Calculations on a (110) slab of CsKTe3 [Cmc21] (d_slab = 13.9 Å) with PBE+D3 yield an ionization energy of 4.3 eV. With HSE06, we obtain for a (010) slab of ScCu3In2O6 [C2/m] (d_slab = 14.8 Å) an ionization energy of 4.8 eV. With PBE+D3(BJ), we obtain for a (101) slab of defect stannite zinc indium selenide (d_slab = 15.7 Å) an ionization energy of 5.8 eV. Calculations on the (010) surface of HfTiO4 [P21212] (5.1 Å film) with PBEsol yield an ionization energy of 6.7 eV.